Simulation summary

| crystal | symmetry | theory | result |
|---|---|---|---|
| Ho-Ni-Sn compound Ho3Ni2Sn3 | Cmcm, No. 63 | DFT-r2SCAN | E_f -0.7 eV per atom |
| PbZrO3 | Amm2 | a fit to the RPA's screening (on r²SCAN's bands) | screening wavenumber 1.36 Å⁻¹ |
| LuGaBr | P-3m1 | DFT-r2SCAN | volume 25 Å³ per atom |
| Zn2InCr3S8 | R-3m | DFT-r2SCAN | largest site-resolved magnetic moment 2.77 μB; net magnetization 0.00 T; energy advantage of parallel spin alignment over the best alternative arrangement -9 meV per magnetic atom |